DFT results

CHGNet 0.3.0 (machine-learned potential) predicts that LaBiTi2O6 [P3m1, no. 156] (at a pressure of 2.5 GPa) has a cell volume per atom of 13.2 Å³ per atom.